Simulation summary

Mn4As6S3 in R3m, P_As (site 2 of 4), 1 in 12
functional: DFT-r2SCAN
substitutional energy: -0.29 eV

SnHg2SiAs4 in I-4, Li_Hg (site 2 of 2), 1 in 8
functional: DFT-r2SCAN
substitutional energy: -0.81 eV

germanium monophosphide, Se_P in a sheet, 1 in 24
functional: DFT-HSE06
substitutional energy: 0.87 eV

Y4AsSe3 in Pm-3m, Te_Se, 1 in 12
functional: N12
remark: doubtful: it includes the strain energy of another functional's geometry
substitutional energy: 1.17 eV

AlRu6Zr5 in C2/m, Ta_Zr (site 3 of 3), 1 in 10
functional: optB88-vdW
remark: doubtful: it includes the strain energy of another functional's geometry
substitutional energy: 0.43 eV

Ba2Al7Ge in P-4m2, Pb substituting for Al (site 3 of 5), 1 in 28
functional: DFT-r2SCAN
substitutional energy: 0.14 eV

CuHg2GaTe4 in I-42m, Sb substituting for Te, 1 in 16
functional: r²SCAN+D3(BJ)+SOC
remark: doubtful: it includes the strain energy of another functional's geometry
substitutional energy: 0.69 eV

Hg3MgSe2Te2 in Pmm2, P_Se (next to 4 Hg), 1 in 8
functional: DFT-r2SCAN
substitutional energy: 1.28 eV